First-principles data

According to r2SCAN meta-GGA, BaAu2 (P6/mmm) has a D$_{calc}$ of 10.36 g/cm3, an energy relative to competing phases of -63 meV/atom, an atomization energy per atom of 3.78 eV atom⁻¹ and a density of states at the Fermi level of 0.29 per eV per atom.
According to HSE06 with spin-orbit coupling, trigonal BiGeAsO$_6$ (No. 149) has a calculated bandgap of 3.3 eV.
According to r2SCAN meta-GGA, monoclinic IrSi$_3$P$_3$ (No. 8) has a high-frequency dielectric constant of 13.34.
At the r²SCAN+rVV10 level, SrCu2O2 (I41/amd) shows a calculated bandgap of 2.0 eV. As measured, SrCu2O2 (I41/amd) has a band gap of 3.2 eV (p-type).